Simulation summary

orthorhombic barium disilicide in Pnma, #62, -1.6% (010) biaxial strain by DFT-PBEsol (remark: doubtful) => ⟨ε_∞⟩ 15.07, n_∞ (orientational average) 3.882
orthorhombic CaF4Ge in Amm2, #38 by DFT-PBEsol (remark: doubtful) => hole effective mass (harmonic mean over directions) 3.135 m_0